Relaxed structures from a DFT study of an O vacancy near the interface of amorphous Al2O3 on monolayer WSe2

They can include metastable forms and reference structures, such as a clean host or a free molecule. Learned potentials proposed many of the starting structures, and made any amorphous part.

A periodic cell (Al128H16O199Se64W32, charge +1, net moment 1 μB), relaxed in HSE06+D3(BJ):
439
Lattice="13.1978 11.4296 0 -13.1978 11.4296 0 0 0 19.3007" pbc="T T T"
Se 0.742 0.869 1.635
Se 2.374 3.716 1.607
Se -5.847 6.561 1.595
Se 0.72 6.573 1.622
Se 4.033 6.556 1.562
Se 7.347 6.567 1.57
Se -10.821 9.446 1.577
Se -7.514 9.44 1.563
Se -4.204 9.436 1.589
Se -0.919 9.445 1.603
Se 2.378 9.437 1.568
Se 5.688 9.444 1.555
Se 8.996 9.452 1.582
Se -9.17 12.302 1.588
Se -5.857 12.303 1.586
Se -2.56 12.301 1.62
Se 0.748 12.288 1.616
Se 4.039 12.303 1.583
Se 7.349 12.314 1.599
Se 10.639 12.317 1.638
Se -7.512 15.142 1.593
Se 2.386 15.149 1.594
Se 5.696 15.146 1.608
Se -4.213 15.157 1.615
Se -2.557 18.028 1.618
Se 0.73 18.014 1.607
Se 4.042 17.99 1.572
Se -0.915 20.892 1.602
Se -4.214 3.739 1.655
Se -0.928 3.762 1.69
Se -2.561 6.594 1.656
Se -0.921 15.183 1.656
W 2.4 5.621 3.248
W 5.689 5.627 3.23
W -9.165 8.474 3.21
W -5.872 8.481 3.223
W 0.741 8.496 3.245
W 4.039 8.471 3.2
W 7.332 8.481 3.211
W -7.515 11.346 3.229
W -4.225 11.34 3.248
W 2.403 11.336 3.238
W 5.688 11.344 3.23
W 2.396 17.053 3.242
W 5.686 17.058 3.249
W 0.737 19.927 3.244
W -2.575 2.78 3.308
W 0.746 2.778 3.292
W -4.217 5.64 3.294
W -0.919 5.652 3.315
W -2.564 8.502 3.273
W -10.8 11.34 3.252
W -0.906 11.344 3.264
W 8.978 11.342 3.259
W 12.289 11.348 3.279
W -9.166 14.201 3.253
W -5.862 14.199 3.255
W -2.573 14.206 3.277
W 0.75 14.204 3.267
W 4.033 14.2 3.252
W 7.333 14.201 3.28
W -4.214 17.063 3.254
W -0.915 17.08 3.281
W -2.563 19.931 3.253
Se 0.758 0.86 4.917
Se 2.405 3.732 4.929
Se -5.884 6.603 4.91
Se 0.77 6.597 4.904
Se 4.052 6.584 4.878
Se 7.326 6.593 4.884
Se -10.789 9.422 4.881
Se -7.533 9.432 4.86
Se -4.247 9.432 4.885
Se -0.899 9.449 4.913
Se 2.421 9.42 4.869
Se 5.672 9.424 4.854
Se 8.958 9.421 4.882
Se -9.148 12.293 4.902
Se -5.875 12.29 4.899
Se -2.577 12.285 4.909
Se 0.761 12.292 4.894
Se 4.047 12.288 4.896
Se 7.322 12.281 4.911
Se 10.62 12.283 4.931
Se -7.513 15.161 4.899
Se -4.227 15.16 4.92
Se -0.908 15.159 4.924
Se 2.395 15.159 4.916
Se 5.672 15.158 4.915
Se -2.574 18.033 4.914
Se 0.757 18.02 4.896
Se 4.038 18.015 4.886
Se -0.909 20.867 4.912
Se -4.233 3.729 4.954
Se -0.908 3.73 4.958
Se -2.575 6.615 4.95
H 1.395 7.41 7.027
H 1.737 11.09 7.049
H 1.416 18.943 7.063
H -11.429 11.142 7.17
H -3.654 6.217 7.418
H -3.653 17.714 7.421
H -5.771 8.566 7.723
O -0.852 12.013 7.652
O 12.368 12.042 7.723
H 7.444 8.54 7.757
O -6.26 9.398 7.808
O 6.961 9.377 7.82
O -3.519 10.261 7.766
O 9.723 10.309 7.792
O 1.496 10.515 7.78
O -3.753 5.423 7.94
O -11.675 10.564 7.896
O 1.402 13.662 7.879
O -3.746 16.906 7.922
O 1.419 2.255 7.995
O 1.32 7.57 7.979
Al -2.575 11.805 7.98
O 1.332 19.055 8.02
O 4.213 7.502 8.123
Al 10.647 11.872 8.087
O -6.332 6.148 8.164
O 6.857 6.157 8.151
O -4.077 12.582 8.158
O 9.112 12.591 8.246
O 4.231 18.975 8.171
O -1.073 8.94 8.32
O 6.638 11.928 8.321
O -1.519 14.706 8.317
O 7.05 14.84 8.326
O -6.118 14.856 8.3
O -1.552 3.224 8.398
O -1.184 5.989 8.366
Al -5.188 10.917 8.384
Al 8.043 10.913 8.384
O -6.582 11.946 8.365
O 4.283 13.381 8.386
Al -0.229 13.615 8.399
O -1.182 17.481 8.373
O -1.046 20.441 8.387
Al -0.215 2.191 8.507
Al 5.312 8.934 8.498
Al -0.186 10.528 8.518
O -8.898 13.374 8.486
O 4.385 16.192 8.526
O 4.4 4.726 8.578
Al -7.869 8.964 8.559
O 4.238 10.319 8.592
Al -0.171 22.027 8.635
Al -0.332 7.365 8.725
O -8.943 10.335 8.723
Al -7.799 14.732 8.741
Al 5.358 14.749 8.697
Al -5.268 4.971 8.826
Al -2.288 16.193 8.807
Al -5.258 16.425 8.804
Al -0.329 18.854 8.751
Al -2.304 4.732 8.852
Al 5.357 6.31 8.912
Al 5.364 17.752 8.911
Al 2.719 7.325 9.045
Al -2.638 9.421 9.029
Al 5.064 11.863 8.966
Al 2.604 13.446 9.044
Al -4.907 13.795 9.035
Al 10.578 9.482 9.08
Al -8.117 11.875 9.111
Al 8.222 13.768 9.111
Al 2.732 18.787 9.082
Al -10.568 13.465 9.15
Al 2.456 10.292 9.331
Al -10.728 10.317 9.45
O -3.915 3.709 9.548
O -3.873 15.176 9.505
O -1.839 11.001 9.59
O 11.357 11.059 9.68
O 5.904 8.022 9.842
O 2.321 5.854 9.895
O -7.23 8.049 9.882
O -3.444 8.24 9.938
O 2.305 17.295 9.884
O -3.439 19.669 9.903
O 0.718 10.084 9.976
O 2.699 11.915 9.992
O -4.896 10.515 10.109
O 8.342 10.496 10.122
O -10.432 11.937 10.107
O 0.733 21.556 10.087
Al 3.607 4.627 10.239
O 2.877 8.69 10.189
O -0.038 13.177 10.179
Al 3.595 16.051 10.18
O -0.047 1.738 10.278
O 2.875 20.115 10.268
O 2.447 14.632 10.382
O 2.481 3.21 10.495
O 0.153 7.412 10.457
O 5.241 14.835 10.523
O 0.11 18.879 10.497
O -5.356 13.209 10.593
O -7.844 14.799 10.563
O -5.626 5.028 10.673
O -2.605 5.513 10.672
O 4.924 5.914 10.671
O 5.09 12.066 10.709
O 7.708 13.185 10.661
O -5.609 16.468 10.658
O -2.585 16.942 10.677
O 4.898 17.368 10.656
O -8.012 12.086 10.867
Al -1.192 12.067 11.002
Al 0.999 5.952 11.134
Al 8.498 8.977 11.131
Al 0.993 17.427 11.125
Al -4 4.424 11.248
Al -4.685 9.034 11.177
Al 11.928 12.161 11.182
Al -4.009 15.864 11.231
O 0.028 15.909 11.242
O 0.025 4.447 11.284
Al -2.56 7.258 11.315
Al 0.016 9.163 11.332
Al -2.543 18.705 11.293
Al -4.531 11.739 11.437
Al 0.894 14.264 11.43
Al -0.043 20.658 11.41
Al 0.882 2.793 11.545
Al 5.721 7.643 11.511
Al -7.473 7.675 11.538
Al 8.524 11.723 11.459
Al -6.881 13.304 11.542
Al 3.522 12.023 11.637
O -2.85 12.44 11.56
Al 6.114 13.241 11.555
Al -7.167 16.181 11.613
Al 5.997 16.182 11.577
O -1.673 8.801 11.733
O 10.206 12.352 11.678
O -1.765 20.292 11.738
Al -9.643 12.064 11.753
O -4.164 7.509 12.034
Al 2.998 8.686 11.977
O 6.869 8.913 12.034
O -4.153 18.898 11.983
O -6.346 8.987 12.12
Al -1.522 16.189 12.128
Al 2.956 20.089 12.057
O -2.797 3.467 12.17
Al -1.513 4.714 12.191
O -0.531 10.838 12.168
O -2.82 14.907 12.176
O -3.952 10.183 12.335
O -0.609 22.263 12.282
O 3.618 10.35 12.382
O 1.965 6.17 12.52
O 1.322 8.858 12.525
O 9.03 10.094 12.502
O -9.617 10.356 12.473
O 1.901 12.395 12.525
O 1.987 17.655 12.499
O 4.344 7.773 12.628
O 7.022 11.866 12.559
O -5.872 12.154 12.636
O -11.372 12.419 12.606
O -0.543 13.307 12.613
O 6.566 14.727 12.64
O 1.272 20.3 12.59
O -0.696 1.839 12.682
O 6.405 6.349 12.664
O -6.796 6.358 12.654
O -1.601 6.455 12.678
O -8.837 7.793 12.68
O -6.571 14.751 12.692
O -1.57 17.913 12.665
O 4.304 13.313 12.773
O -8.986 13.336 12.891
O 4.47 4.748 13.015
Al -2.319 9.982 13.017
Al -2.326 13.358 13.049
O 1.782 14.88 12.998
O 4.473 16.195 13.017
O 1.727 3.445 13.111
O -4.495 5.096 13.128
Al 10.785 10.014 13.084
O -4.499 16.556 13.141
Al -5.133 6.72 13.171
Al 10.552 13.35 13.238
Al -5.137 18.194 13.16
Al 0.368 11.9 13.411
Al 0.269 0.505 13.509
Al 7.327 9.654 13.61
Al 2.58 5.082 13.742
Al 2.595 16.523 13.691
Al 4.95 6.436 13.807
Al -6.186 9.477 13.808
O 8.685 13.634 13.787
O -1.025 15.679 13.763
Al 4.955 17.85 13.819
O -1.034 4.283 13.853
O -2.314 11.53 13.948
Al -10.526 13.397 13.943
Al 2.731 13.377 13.852
Al -8.058 14.629 13.918
Al 5.166 14.64 13.896
Al 7.905 15.196 13.9
Al -5.282 15.294 14.047
Al 3.923 10.369 14.117
O 10.749 11.512 14.069
Al 7.467 12.434 14.144
Al -9.386 10.381 14.211
Al -1.457 7.083 14.289
Al 1.16 8.95 14.261
Al -5.631 12.48 14.327
Al 0.452 14.945 14.27
Al -1.48 18.511 14.291
Al 1.086 20.395 14.319
Al 0.422 3.555 14.414
O -5.424 7.951 14.409
O 7.844 8.033 14.365
O -2.29 8.71 14.373
O -2.302 20.121 14.392
O 5.545 9.956 14.613
O 0.476 10.54 14.646
O -7.78 9.872 14.737
O -5.415 10.754 14.712
O 0.418 21.972 14.746
O 3.523 6.176 14.833
O 2.849 9.1 14.826
O 7.876 10.876 14.795
O 3.316 11.882 14.839
O 0.95 13.294 14.806
O -2.452 13.775 14.8
O 6.499 15.754 14.849
O 3.504 17.606 14.83
O 0.87 1.865 14.902
O 0.146 7.667 14.924
O -10.427 9.096 14.906
O -9.947 11.889 14.944
O -7.142 13.213 14.941
O 6.099 13.253 14.916
O 3.619 14.629 14.91
O -6.784 15.778 14.883
O -2.27 2.323 15.004
O 3.601 3.224 14.991
O 1.341 16.301 14.986
O 0.119 19.065 14.963
O 1.352 4.911 15.07
Al -2.077 15.488 15.21
Al -2.048 4.069 15.332
O -2.218 17.331 15.42
O -2.168 5.968 15.476
O -7.417 6.889 15.51
O 5.774 6.979 15.473
Al -2.582 12.097 15.596
Al 10.564 12.082 15.742
O -4.003 15.583 15.713
O -3.847 4.193 15.911
O -4.506 12.648 15.943
Al 7.483 7.642 16.093
Al -2.705 8.996 16.103
Al -2.717 20.374 16.133
Al -5.703 7.591 16.151
O -0.529 15.002 16.157
O -0.459 3.623 16.272
Al 4.325 6.448 16.349
Al 5.718 10.152 16.386
Al -5.086 10.829 16.447
O -0.98 12.026 16.41
O 8.892 12.641 16.414
Al 4.302 17.844 16.354
O -3.85 7.743 16.543
Al -7.563 10.116 16.521
O -3.355 10.574 16.479
Al 0.154 10.618 16.462
Al 8.171 10.924 16.547
O -3.847 19.11 16.541
Al 2.967 8.97 16.644
O 9.853 10.477 16.555
Al 3.174 11.935 16.603
O 12.156 11.934 16.56
Al 0.332 13.335 16.623
Al -6.691 16.141 16.585
Al 6.535 16.15 16.551
Al 0.759 16.196 16.631
Al -3.656 17.338 16.62
Al 0.105 21.992 16.567
Al 0.168 1.845 16.671
Al 3.539 3.515 16.743
Al 0.818 4.846 16.738
Al -3.587 5.95 16.678
Al 0.109 7.85 16.745
Al -10.274 8.961 16.717
Al -10.097 11.965 16.705
Al -7.247 13.177 16.698
Al 6.023 13.208 16.685
Al 3.52 14.875 16.664
O -1.112 9.141 16.849
O -6.103 9.201 16.832
O 7.127 9.227 16.828
Al -4.417 14.202 16.788
Al 0.1 19.214 16.787
O -5.476 5.964 16.92
O 4.021 10.382 16.945
O -5.509 17.396 16.866
O -1.132 20.474 16.906
O 4.764 4.824 17.039
O 1.278 9.197 16.953
O 1.469 11.917 17.027
Al 8.898 14.27 17.003
O 4.732 16.197 16.985
O -9.245 10.394 17.052
O -6.671 11.565 17.075
O 6.529 11.593 17.071
O -11.796 11.928 17.122
O 4.264 13.298 17.13
O 1.243 20.58 17.058
O -8.969 13.311 17.2
O -6.155 14.511 17.224
O 7.081 14.553 17.239
O 1.856 14.899 17.207
O 1.971 3.7 17.409
O 3.646 7.608 17.357
O 0.315 17.648 17.421
O 3.694 19.043 17.366
O 0.277 6.314 17.45
O -3.133 14.037 17.934
O -2.874 16.665 18.036
O -3.046 2.882 18.216
O -2.756 5.495 18.151
H -1.847 5.805 18.199
H -1.449 13.586 18.242
H -2.93 14.964 18.204
H -2.011 17.03 18.245
O -0.464 13.537 18.346
O -0.512 2.156 18.411
H -1.503 2.36 18.363
H -2.855 3.835 18.387
H -0.115 2.852 18.945
H -0.212 14.243 18.955

A periodic cell (Al128H16O199Se64W32), relaxed in HSE06+D3(BJ):
439
Lattice="13.1978 11.4296 0 -13.1978 11.4296 0 0 0 19.3007" pbc="T T T"
Se 0.679 0.876 1.647
Se 2.314 3.73 1.619
Se -5.914 6.581 1.6
Se 0.656 6.591 1.629
Se 3.973 6.571 1.583
Se 7.284 6.58 1.605
Se -10.887 9.458 1.592
Se -7.577 9.46 1.579
Se -4.269 9.462 1.606
Se -0.986 9.467 1.618
Se 2.313 9.454 1.585
Se 5.624 9.457 1.576
Se 8.931 9.46 1.608
Se -9.229 12.317 1.607
Se -5.919 12.325 1.616
Se -2.627 12.327 1.647
Se 0.678 12.305 1.641
Se 3.97 12.317 1.598
Se 7.282 12.324 1.609
Se 10.574 12.325 1.646
Se -7.572 15.158 1.622
Se 2.312 15.163 1.613
Se 5.626 15.16 1.614
Se 0.653 18.024 1.631
Se 3.971 18.005 1.582
Se -0.986 20.898 1.623
Se -4.279 3.751 1.653
Se -0.992 3.771 1.686
Se -2.627 6.614 1.658
Se -4.282 15.181 1.659
Se -0.996 15.202 1.685
Se -2.63 18.045 1.662
W -9.228 8.488 3.223
W -5.935 8.497 3.236
W 3.972 8.487 3.219
W 7.264 8.498 3.238
W 5.621 11.361 3.245
W -2.638 2.795 3.309
W 0.68 2.792 3.298
W 2.331 5.637 3.259
W 5.621 5.643 3.26
W -4.283 5.653 3.294
W -0.985 5.664 3.315
W -2.629 8.517 3.284
W 0.672 8.511 3.257
W -10.862 11.353 3.266
W -7.578 11.36 3.252
W -4.287 11.358 3.275
W -0.974 11.36 3.287
W 2.337 11.352 3.257
W 8.912 11.359 3.273
W 12.224 11.361 3.292
W -9.232 14.216 3.273
W -5.93 14.217 3.291
W -2.639 14.225 3.312
W 0.68 14.222 3.292
W 3.966 14.216 3.265
W 7.268 14.217 3.283
W -4.283 17.084 3.3
W -0.986 17.094 3.316
W 2.33 17.067 3.257
W 5.621 17.073 3.255
W -2.629 19.948 3.289
W 0.671 19.941 3.263
Se 0.693 0.877 4.924
Se 2.332 3.748 4.94
Se -5.946 6.613 4.915
Se 0.696 6.609 4.914
Se 3.976 6.6 4.897
Se 7.251 6.616 4.92
Se -10.85 9.434 4.894
Se -7.596 9.442 4.879
Se -4.31 9.441 4.903
Se 2.35 9.434 4.886
Se 5.601 9.445 4.876
Se 8.887 9.446 4.906
Se -0.967 9.459 4.929
Se -9.217 12.306 4.921
Se -5.941 12.301 4.927
Se -2.639 12.299 4.939
Se 0.696 12.306 4.915
Se 3.981 12.306 4.912
Se 7.256 12.304 4.921
Se 10.557 12.302 4.939
Se -7.587 15.176 4.929
Se 2.333 15.175 4.934
Se 5.611 15.174 4.921
Se 0.697 18.037 4.916
Se 3.976 18.027 4.896
Se -0.968 20.889 4.936
Se -4.296 3.744 4.954
Se -0.975 3.745 4.96
Se -2.64 6.625 4.951
Se -4.294 15.174 4.959
Se -0.972 15.173 4.959
Se -2.639 18.055 4.956
H 1.405 7.44 7.044
H 1.388 18.911 7.046
H 1.74 11.121 7.096
H -11.493 11.151 7.136
H -3.654 6.228 7.433
H -3.647 17.665 7.456
H -5.756 8.537 7.75
O -0.841 12.014 7.671
O 12.341 12.02 7.706
H 7.442 8.487 7.771
O 6.966 9.33 7.814
O -6.238 9.374 7.82
O -3.487 10.273 7.767
O 9.711 10.267 7.791
O -11.719 10.539 7.842
O 1.5 10.524 7.81
O 1.394 2.232 7.936
O -3.749 5.427 7.946
O 1.412 13.657 7.905
O 1.332 7.579 7.999
Al -2.56 11.828 8.024
O -3.743 16.855 7.955
O 1.318 19.032 8.003
O 4.223 7.49 8.124
Al 10.628 11.825 8.072
O 4.219 18.935 8.126
O -6.337 6.121 8.151
O 6.87 6.118 8.161
O -4.081 12.568 8.214
O 9.105 12.563 8.237
O -1.055 8.957 8.337
O 6.62 11.86 8.306
O -6.128 14.817 8.32
O 7.071 14.815 8.322
O -1.539 3.243 8.367
O -1.179 6.01 8.351
Al -5.157 10.898 8.39
Al 8.034 10.87 8.387
O -6.564 11.91 8.363
O -8.911 13.361 8.406
O 4.293 13.356 8.393
Al -0.216 13.601 8.437
O -1.529 14.665 8.352
O -1.182 17.439 8.384
O -1.066 20.402 8.383
Al -0.232 2.175 8.477
O 4.388 4.727 8.534
Al -7.885 8.934 8.508
Al 5.318 8.918 8.506
O 4.392 16.153 8.519
O -8.962 10.311 8.627
O 4.231 10.292 8.608
Al -0.177 10.545 8.56
Al -0.197 21.996 8.616
Al -0.325 7.379 8.736
Al -7.823 14.724 8.702
Al 5.377 14.721 8.703
Al -2.286 4.743 8.842
Al -5.264 4.957 8.822
Al -2.287 16.157 8.847
Al -5.257 16.382 8.832
Al -0.336 18.821 8.751
Al 5.364 6.293 8.907
Al 5.359 17.729 8.902
Al -2.619 9.44 9.043
Al 5.061 11.834 8.979
Al -8.139 11.851 9.015
Al 2.736 7.307 9.055
Al 10.563 9.446 9.091
Al -10.585 13.447 9.082
Al 2.619 13.431 9.064
Al -4.941 13.757 9.094
Al 8.261 13.766 9.113
Al 2.726 18.759 9.052
Al -10.748 10.29 9.379
Al 2.461 10.27 9.358
O -3.892 3.707 9.55
O -3.885 15.123 9.544
O -1.823 11.017 9.622
O 11.348 11.029 9.666
O -7.273 8.012 9.838
O 5.92 8.002 9.843
O 2.318 5.832 9.888
O -3.422 8.217 9.902
O 2.306 17.271 9.862
O -3.44 19.622 9.912
O 0.731 10.067 10.005
O -10.478 11.915 10.023
O 2.713 11.899 10.007
O -4.807 10.492 10.119
O 8.364 10.456 10.12
O 0.726 21.523 10.05
O -0.058 1.722 10.243
Al 3.612 4.592 10.207
O 2.886 8.662 10.208
O -0.026 13.152 10.207
Al 3.601 16.036 10.176
O 2.88 20.109 10.211
O 2.468 3.178 10.438
O 2.469 14.611 10.405
O 0.126 7.405 10.479
O -7.924 14.798 10.519
O 5.277 14.8 10.523
O 0.125 18.847 10.489
O 7.723 13.151 10.636
O 4.898 17.327 10.641
O -5.614 5.018 10.664
O -2.572 5.503 10.664
O 4.918 5.897 10.655
O 5.103 12.043 10.72
O -5.421 13.17 10.652
O -5.612 16.422 10.67
O -2.575 16.899 10.69
O -8.087 12.054 10.761
Al 1.007 5.948 11.137
Al 8.519 8.933 11.145
Al -4.657 8.976 11.139
Al -1.198 12.083 11.081
Al 1.005 17.391 11.122
Al -3.985 4.443 11.249
Al 11.932 12.143 11.161
O 0.047 15.87 11.249
O 0.045 4.433 11.269
Al -2.514 7.247 11.297
Al -3.998 15.823 11.266
Al -2.526 18.661 11.306
Al 0.002 9.177 11.365
Al 8.539 11.696 11.447
Al -0.027 20.625 11.388
Al 0.899 2.767 11.512
Al 5.747 7.63 11.514
Al -7.441 7.697 11.517
Al -4.6 11.714 11.462
Al -7.01 13.222 11.543
Al 6.137 13.232 11.54
Al 0.916 14.227 11.466
O -2.901 12.338 11.637
Al -7.189 16.148 11.594
Al 6.006 16.174 11.577
O -1.721 8.842 11.717
Al 3.534 12.01 11.652
Al -9.689 12.054 11.672
O 10.214 12.343 11.663
O -1.748 20.261 11.718
O -4.125 7.465 11.99
Al 3.003 8.65 11.997
O 6.892 8.901 12.034
O -6.297 8.97 12.023
O -4.138 18.842 12.001
Al 2.986 20.119 11.999
O -2.79 3.471 12.171
Al -1.489 4.703 12.176
O -0.518 10.816 12.206
O -2.776 14.851 12.171
Al -1.494 16.137 12.155
O -0.596 22.243 12.254
O 3.62 10.333 12.392
O -9.612 10.371 12.402
O 1.996 6.184 12.51
O 1.324 8.845 12.54
O -4.099 10.103 12.49
O 9.066 10.062 12.499
O 7.052 11.859 12.547
O -11.376 12.443 12.529
O 1.9 12.4 12.532
O 2.009 17.604 12.485
O 1.306 20.286 12.549
O 6.428 6.323 12.645
O -6.772 6.376 12.626
O -8.829 7.801 12.619
O 4.375 7.76 12.635
O -6.068 11.911 12.588
O -0.587 13.251 12.618
O -6.635 14.68 12.629
O 6.598 14.711 12.629
O -0.688 1.825 12.65
O -1.54 6.455 12.658
O -1.534 17.881 12.662
O -8.955 13.311 12.809
O 4.318 13.302 12.779
O 4.487 4.742 13.009
O 1.797 14.861 13.031
O 4.519 16.189 13.009
O 1.761 3.447 13.07
O -4.485 5.119 13.128
Al -2.352 9.975 13.065
Al 10.828 9.995 13.072
Al -2.389 13.312 13.136
O -4.491 16.45 13.131
Al -5.118 6.764 13.166
Al 10.572 13.341 13.225
Al -5.109 18.102 13.177
Al 0.367 11.894 13.444
Al 0.286 0.5 13.476
Al 7.376 9.61 13.615
Al -5.848 9.73 13.606
Al 2.625 5.083 13.723
Al 2.637 16.512 13.697
O -1.001 4.271 13.833
Al 4.995 6.419 13.807
O 8.716 13.625 13.784
O -0.986 15.665 13.793
Al 4.982 17.892 13.781
Al -10.497 13.389 13.888
Al 2.752 13.373 13.863
Al -8.035 14.614 13.911
Al 5.201 14.632 13.894
Al -5.258 15.072 13.929
Al 7.937 15.191 13.877
O -2.317 11.503 14.01
O 10.792 11.502 14.05
Al -9.26 10.405 14.129
Al 3.956 10.361 14.121
Al 7.5 12.417 14.131
Al -5.631 12.588 14.177
Al -1.393 7.051 14.285
O -5.327 8.075 14.336
Al 1.19 8.947 14.276
Al 0.489 14.955 14.333
Al -1.39 18.503 14.28
Al 1.183 20.405 14.285
Al 0.465 3.553 14.38
O 7.893 7.987 14.35
O -2.222 8.672 14.364
O -2.22 20.117 14.376
O 5.58 9.939 14.613
O -7.622 9.996 14.598
O 0.51 10.53 14.678
O 0.486 21.975 14.699
O 3.565 6.169 14.835
O -10.314 9.111 14.826
O 2.885 9.09 14.829
O 7.919 10.856 14.78
O -5.276 10.957 14.779
O 3.342 11.876 14.843
O 0.957 13.277 14.825
O -6.694 15.742 14.824
O 6.541 15.727 14.841
O 3.556 17.612 14.81
O 0.906 1.858 14.85
O 3.617 3.214 14.946
O 0.206 7.64 14.932
O -9.914 11.892 14.86
O -7.166 13.204 14.927
O 6.134 13.229 14.91
O -2.332 13.753 14.879
O 3.659 14.627 14.917
O 0.215 19.075 14.928
O -2.23 2.311 14.989
O 1.388 4.909 15.038
O 1.401 16.311 15.007
Al -2 4.055 15.323
Al -2.009 15.484 15.278
O -7.363 6.95 15.421
O -2.09 17.366 15.449
O -2.107 5.941 15.474
O 5.842 6.937 15.458
Al -2.562 12.078 15.689
Al 10.626 12.069 15.728
O -3.798 4.177 15.911
O -3.746 15.613 15.963
Al 7.569 7.622 16.089
Al -5.646 7.658 16.065
Al -2.636 8.94 16.098
Al -2.628 20.369 16.118
O -0.403 3.609 16.248
O -0.423 15.009 16.193
Al 4.394 6.428 16.343
Al 4.393 17.863 16.315
Al 5.77 10.14 16.383
Al -7.423 10.196 16.37
O -4.201 12.639 16.425
O 8.951 12.621 16.407
O -3.797 7.708 16.505
O -3.27 10.479 16.478
O 9.921 10.467 16.534
Al 0.196 10.584 16.495
Al -4.957 10.94 16.521
Al 8.232 10.903 16.53
O 12.231 11.932 16.532
O -0.943 11.977 16.48
Al -6.586 16.136 16.519
Al 6.612 16.131 16.536
O -3.777 19.127 16.524
Al 0.195 21.998 16.521
Al 0.245 1.842 16.64
Al -10.156 8.975 16.638
Al 3.028 8.961 16.644
Al 3.218 11.945 16.61
Al -10.004 11.967 16.627
Al 0.312 13.291 16.637
Al 3.608 3.5 16.705
Al 0.879 4.827 16.712
Al -3.562 5.934 16.655
Al -7.147 13.21 16.688
Al 6.08 13.192 16.678
Al 3.608 14.904 16.674
Al 0.862 16.221 16.669
Al -3.524 17.357 16.674
Al 0.2 19.23 16.748
O -5.448 5.99 16.847
Al 0.181 7.818 16.752
O -6.02 9.247 16.789
O 7.184 9.212 16.81
O -1.046 9.087 16.862
O -9.126 10.408 16.935
O 4.071 10.384 16.942
O -5.419 17.395 16.857
O -1.035 20.49 16.879
O 4.846 4.797 16.991
O 1.341 9.177 16.974
O 1.514 11.924 17.049
Al 8.959 14.248 16.995
Al -4.238 14.261 17.022
O 4.829 16.222 16.963
O 1.352 20.598 16.978
O -6.594 11.611 17.085
O 6.59 11.577 17.065
O -11.707 11.937 17.069
O 4.326 13.302 17.129
O -8.896 13.315 17.161
O -6.053 14.541 17.225
O 7.145 14.536 17.234
O 3.736 7.607 17.347
O 1.994 15.008 17.288
O 3.749 19.042 17.328
O 2.036 3.683 17.371
O 0.39 17.683 17.43
O 0.359 6.285 17.456
O -2.751 5.484 18.148
O -2.989 2.867 18.214
H -1.848 5.805 18.214
O -2.985 14.301 18.245
O -2.694 16.93 18.163
H -1.788 17.245 18.221
H -1.424 2.362 18.348
H -1.409 13.791 18.333
O -0.435 2.157 18.39
H -2.813 3.824 18.384
O -0.417 13.596 18.373
H -2.792 15.254 18.405
H -0.028 2.849 18.922
H -0.022 14.262 18.944
